DFT results

r2SCAN+rVV10 gives CaSe(100) [Fm-3m] grown on InP(100) [F-43m] a W_sep of 0.87 J m⁻², a shortest nearest-neighbor distance across the interface of 2.95 Å and an interface dipole potential step ΔV of -1.03 eV.

a dielectric-dependent hybrid with spin–orbit coupling predicts that the BaSnO3/KTaO3 heterojunction, pseudomorphic on PrScO3(001) (remark: this method failed a lab check: barrier for electrons) has a conduction band lineup (KTaO3 measured from BaSnO3) of 0.549 eV.

r2SCAN with HSE06 band edges predicts that Co in contact with ZnTe(001) (remark: this method failed a lab check: a barrier's change between two contacts on one III–V crystal; this method failed a lab check: a barrier's change between two nitrides or other such compounds on Si or Ge) has an electron barrier height of 1.70 eV and a hole barrier height of 0.26 eV.

r2SCAN+rVV10 with HSE06 band edges gives MgAl2O4(110) [Fd-3m] on a Na2S5(110) [Pnma] substrate a valence band lineup (MgAl2O4 measured from Na2S5) of -1.99 eV and a conduction band lineup (MgAl2O4 measured from Na2S5) of 2.50 eV.

HSE06 with spin–orbit coupling predicts that the InAs0.375P0.625/In0.5Al0.5As heterojunction, pseudomorphic on InP(001) has a conduction band lineup (In0.5Al0.5As measured from InAs0.375P0.625) of 0.403 eV, a valence band lineup (InAs0.375P0.625 measured from In0.5Al0.5As) of 0.070 eV, a calculated band gap Eg of InAs0.375P0.625 of 0.956 eV and a calculated band gap Eg of In0.5Al0.5As of 1.429 eV.

r2SCAN+rVV10 gives F-43m ZnSe(110) on I-42d ZnGeP2(101) a W_sep of 0.70 J m⁻², a shortest nearest-neighbor distance across the interface of 2.28 Å and an interface dipole potential step ΔV of 0.24 eV.

r2SCAN with HSE06 band edges predicts that VSn2 in contact with AlN(0001) (remark: this method failed its lab check) has an electron barrier height of 0.91 eV and a hole barrier height of 4.70 eV.

r2SCAN with hybrid band edges gives amorphous Ta0.9Nb0.1O2.5 on GaN (remark: a learned potential made the glass; this method failed a lab check: barrier for electrons) a conduction band lineup (Ta0.9Nb0.1O2.5 measured from GaN) of 1.037 eV.

Measurements on Pt on C (diamond) find a Schottky barrier for holes of 2 eV (film, oxidised surface, boron-doped CVD layer). r2SCAN with HSE06 band edges predicts that Pt in contact with diamond(110) (remark: this method failed its lab check) has an electron barrier height of 4.07 eV and a hole barrier height of 1.22 eV.

r2SCAN+rVV10 with HSE06 band edges predicts that the ZrSi2(001) [Cmcm]/ZrCl2(0001) [R3m] interface (remark: this method failed a lab check: a barrier's change between two metals on one substrate) has an electron barrier height of 0.94 eV and a hole barrier height of 0.42 eV.

r2SCAN with HSE06 band edges gives Cr in contact with InAlAs2(001) (remark: this method failed a lab check: a barrier's change between two contacts on one III–V crystal; this method failed a lab check: a barrier's change between two nitrides or other such compounds on Si or Ge) an electron barrier height of 0.63 eV and a hole barrier height of 0.73 eV.

r2SCAN+rVV10 gives I4/mmm ZrAl3(101) on R3m BaTiO3(11-20) a shortest nearest-neighbor distance across the interface of 1.81 Å and an interface dipole potential step ΔV of 0.62 eV.